DFT results

r²SCAN+rVV10 run on Pt substitutional at the Mo site of freestanding single-layer 2H-MoSe2 finished: charge state with the lowest formation energy at midgap E_F = 0.00 e
r²SCAN+rVV10 run on Sb on Sn's site in free-standing monolayer SnS (puckered) finished: charge state with the lowest formation energy at midgap E_F = 1 e
dielectric-dependent range-separated hybrid r²SCAN run on free-standing 2H-WSe2 monolayer with an Mn interstitial inside the layer finished: charge state with the lowest formation energy at midgap E_F = 0.00 e, highest accessible stable charge state q = 1 e, most negative thermodynamically stable charge = -1 e
rev-vdW-DF2 run on single Si atom adsorbed on a suspended 2H-WS2 monolayer finished: charge state with the lowest formation energy at midgap E_F = 0.00 e
dielectric-dependent range-separated hybrid r²SCAN run on single C atom adsorbed on a suspended 2H-MoTe2 monolayer finished: charge state with the lowest formation energy at midgap E_F = 0.00 e, highest accessible stable charge state q = 2 e, most negative thermodynamically stable charge = 0.00 e
dielectric-dependent range-separated hybrid r²SCAN run on a vacancy of S beside a vacancy of S in the same plane in free-standing monolayer 2H-MoS2 finished: charge state with the lowest formation energy at midgap E_F = 0.00 e, highest accessible stable charge state q = 1 e, most negative thermodynamically stable charge = -1 e
DFT-HSE06 run on gold atom replacing platinum in a free-standing 1T-PtSe2 monolayer finished: charge state with the lowest formation energy at midgap E_F = 0.00 e, highest accessible stable charge state q = 1 e, most negative thermodynamically stable charge = -1 e
dielectric-dependent range-separated hybrid r²SCAN run on Al_In in free-standing monolayer InSe (remark: a charge is only barely stable) finished: charge state with the lowest formation energy at midgap E_F = 0.00 e, highest accessible stable charge state q = 1 e, most negative thermodynamically stable charge = 0.00 e